First-principles data

formula, space group, system, method, remark, result
C_2O≡Si• center near the SiO2/3C-SiC(001) interface, -, "0.8 Å into the 3C-SiC from interface 1, total charge 0, reaction: Si• + H2O → Si-OH + H", r2SCAN + transition-state theory with a kT/h prefactor, "one path at one site in one model; the bonds that change differ from those named; a higher saddle may be missing; more than one step, with one saddle converged; the products have a lower arrangement; not checked against measurements", log10 of the zero-point-corrected reverse rate per second (at 125 °C) 5.0; log10 of the zero-point-corrected reverse rate per second (at 400 °C) 8.5
4H-silicon carbide, #186, "B-Mg pair (B_Si–Mg_Si), 4H polytype, charge +1, spin 1, on the quasi-cubic site of Si and the quasi-cubic site of Si, about C1 symmetry, nucleus: Mg with 4 C at 2.15 to 2.29 Å, part of the defect, 2.15 Å from the atom with the most spin", PBEsol on HSE06 geometries, -, net spin on the atom (in its Voronoi cell) 0.077 electrons
short-circuited TiN(111)/Pca2_1-HfO2(001)/TiN(111) heterostructure with each electrode terminated by its Ti plane, -, "8 cation planes thick, rock-salt TiN strained to fit the film, abrupt single-domain model, polarization counted from cubic fluorite, with 1/2 O removed for each outermost cation at its top interface", PBEsol on r2SCAN+rVV10 geometries, not checked against measurements, energy difference between the polarities (polarized up minus down) -0.11 J/m²
reaction Co(tmeda)Cl2* → Co(CH3N(CH3)CH2CHN(CH3)CH3)Cl2* + H* on Co(0001), -, tmeda: tetramethylethylenediamine, optB88-vdW//rev-vdW-DF2, "the same calculation in rev-vdW-DF2 missed its lab check; a bond is so stretched that an adsorbate may be little more than its pieces; the barrier may be far too high, as the path may not begin at the reactant's lowest pose; it probably has a faster way to split; further bonds break past the saddle", activation barrier from the adsorbed reactant 2.76 eV
Ru substituting for Al at the Σ5 (310)[001] symmetric tilt grain boundary in θ-CuAl2, -, solute coverage 1.1 atoms/nm², r²SCAN, may include another fault beside the boundary, "shortest Ru-Al distance 2.53 Å; shortest Ru-Cu distance 2.63 Å; Bader charge of the Ru solute -3.13 e; expansion normal to the boundary, relative to the clean one -0.02 Å"
β-gallium oxide, #12, "F-Fe pair (F_O–Fe_Ga), global-minimum configuration found for each charge state", DD-r2SCAN, the pair may not be bound; not checked against measurements, transition level above valence band (+2/+1) 0.62 eV; pressure coefficient of the transition level's height above the valence band (+2/+1) 13 meV/GPa; pressure coefficient of the transition level's depth below the conduction band (+2/+1) 31 meV/GPa
amorphous In-Ga-O with In:Ga = 1:1, -, "mean spectrum of 8 random O atoms, defect-free quenched configuration #7, spectral broadening 1 eV, measured ZnO peak used as the energy calibration standard", LAK with a full core hole on r2SCAN geometries, not checked against measurements; a learned potential made the glass, peak cross-section of the O K-edge absorption (1st of 2 peaks) 0.98 Mb; peak cross-section of the O K-edge absorption (2nd of 2 peaks) 0.75 Mb
CH3CHI(a) → CH2CHI(a) + H(a) on the Pt(111) facet, -, -, rev-vdW-DF2, not checked against measurements, reaction energy (each species adsorbed separately) -0.01 eV
"aqueous oxidation of the Si-Ge bond of Si(OH)2-Ge on an edge of a ten-atom cage cut from silicon and capped with H, as on a (100) face, with Si elsewhere (a cluster model of SiGe) by H2O2", -, "3 additional explicit water molecules, 1 M etchant, stepwise oxidation", ωB97M-V/SMD//B3LYP-D4, this method missed its lab check, "Gibbs energy of the reactant complex relative to the separated reactants (25 °C) 15.3 kJ/mol; Gibbs energy of the first intermediate relative to the separated reactants (adduct, 25 °C) 60.6 kJ/mol; Gibbs energy of the second transition state relative to the separated reactants (2 H transfers, 25 °C) 70.5 kJ/mol; Gibbs energy of the second intermediate relative to the separated reactants (adduct, 25 °C) 45.4 kJ/mol; Gibbs energy of the third transition state relative to the separated reactants (Ge-O forms, Si-Ge breaks, O-O breaks and 3 H transfers, 25 °C) 80.8 kJ/mol; Gibbs energy of the product complex relative to the separated reactants (25 °C) -434.8 kJ/mol"
alpha-quartz SiO2, P3221, "Te on O's site, charge +1, spin 1/2, about C1 symmetry, nucleus: O with 2 Si at 1.61 to 1.62 Å, 2.97 Å from the atom with the most spin", r2SCAN on HSE06 geometries, in a test radical the isotropic part was over 25% off the all-electron value, isotropic ¹⁷O hyperfine coupling a -6.65 MHz; axial ¹⁷O hyperfine coupling b (A∥ = a + 2b) -2.40 MHz
product complex of the gas-phase abstraction Rh(MeCp)(chd) + O → Rh(cyclo[CH2CHCHCHCHCH])(MeCp) + OH, -, "triplet; chd: 1,3-cyclohexadiene", PBE0-D3(BJ)//ωB97X-D3(BJ), not checked against measurements, enthalpy at 298 K relative to the separated reactants -254.5 kJ/mol
(0001) LaF3 surface, -, "reaction La(CF3COO)3* → La vacancy + La(CF3COO)3(g) at a top La atom (originally bonded to 9 F), 1.33 nm² supercell", r2SCAN+rVV10, not checked against measurements, desorption energy of the etch product 6.90 eV
"TiO2 in the rutile structure with Ti partially replaced by Be and W (1 and 1, respectively, in 16 formula units)", -, "minimum-energy configuration among those tried, relaxed to σ = 0, SG P1, ideal rutile axes a ≤ b, one domain, 0 K, constant strain", r2SCAN+rVV10 with PBEsol's Born charges and ε∞, "this method missed its lab check; the rutile cell is partly reconstructed; the rutile cell can't hold a distortion that may lower it; the cell is polar, so this may be a frozen ferroelectric's response; undoped rutile TiO2 comes out much too soft", lowest principal static permittivity 92.7; middle principal static permittivity 116; highest principal static permittivity 156
amorphous In-Ga-Zn oxide (In:Ga:Zn = 1:2:1), -, "Ga atom (bonded to 4 O; 3.65 Å from the defect) at an O vacancy (charge 0; the missing O was bonded to 1 In, 1 Ga and 1 Zn; nearest metals Ga at 1.6 Å, Zn at 1.8 Å, In at 2.5 Å, Zn at 3.2 Å and Ga at 3.3 Å)", HSE06 on r2SCAN geometries, such values missed their lab check; a learned potential made the glass, quadrupole coupling C_Q of ⁷¹Ga -23.3 MHz
"a-Si2N2O with coverages of 1.7 nm⁻² for NH2, 3.4 nm⁻² for OH and 3.4 nm⁻² for NH", -, "etch step (*NH)(*O)Si(OH)2 + H2O(g) → (*O)Si(OH)3 + *NH2 (H2O breaking the Si-N back bond, with a neighbouring group of the surface as the proton's relay; once the site has reacted with 1 H2O), at the Si atom initially coordinated to three O at 1.62, 1.63 and 1.66 Å and one N at 1.71 Å, breaking the 1.71 Å bond, 1.18 nm² supercell", RPBE//r2SCAN+rVV10, "not checked against measurements; one patch of a glass that a learned potential made; one site of one small amorphous model; the surface is metastable, as it has a lower form", "adsorption energy before reaction (negative if bound) -0.43 eV; reaction energy (from the separated reactants to the product, at the best site found) 1.24 eV"
monoclinic hafnium oxide, #14, "Mg-H pair (Mg_Hf–H_i), spin magnetic moments of 1 and 0 μB in charge states 0 and -1, respectively", HISS + one-dimensional multiphonon theory with HSE06 coupling, "one charge is never the lowest (negative U); the host also self-traps holes; from an extrapolated curve; near or past the s-wave limit, so it only shows fast capture; such values missed their lab check badly, and real capture can be far faster", direct multiphonon capture cross-section at 300 K (hole capture at charge -1) 3.5e-13 cm²